{"formula": "amorphous InGaZnO4 (cooled at 3 K/ps)", "case": "In atom (bonded to 5 O; 3.78 Å from the defect) at an O vacancy (charge 0; the missing O was bonded to 2 Ga and 1 Zn; nearest metals Ga at 1.4 Å, Zn at 1.4 Å, Ga at 2.1 Å, Zn at 3.5 Å and Zn at 3.6 Å)", "xc": "r²SCAN", "remark": "such values missed their lab check, which had only other elements; a learned potential made the glass; the sign means little, as η is near 1", "quadrupole coupling C_Q of ¹¹⁵In [MHz]": -142, "field-gradient asymmetry η": 0.98}